Crystal, Functional, d_min(adatom–Ru) at the lowest-energy adsorption site [Å], zad − z_top(clean) at the lowest-energy site [Å], net atomic charge from Bader analysis at the most stable site [e], Adatom spin moment magnitude (Hirshfeld) at the preferred adsorption site [Bohr magnetons], ΔE_hcp-fcc [eV]
individual gold atom adsorbed on the (0001) surface of ruthenium under an equibiaxial compressive strain of 3%, r2SCAN+rVV10, 2.67, 2.20, -0.24, 0.00, -0.004